DFT results

AlVRe2 [F-43m] / PET-OMAD-S (machine-learned potential) / V/N: 14 A^3/atom